{"compound": "interstitial O near the interface of Al2O3 on cation-terminated In0.5Ga0.5As(001)", "system": "0.7 Å into the In0.5Ga0.5As from interface 2, the lower cation-terminated (001) face of In0.5Ga0.5As against Al2O3, bonded to 1 As + 1 In at charge +2, bonded to 1 Al + 1 Ga + 1 In at charge -2, Fermi level at the VBM of In0.5Ga0.5As, against O2 molecules", "method": "HSE06 hybrid DFT", "remark": "one site in one model; includes a wider rearrangement of the stack; the defect moves or rebonds away from this site; not converged with the cell's size; its depth differs with its charge; not checked against measurements", "ΔE_f, charge state -1 [eV]": -0.26}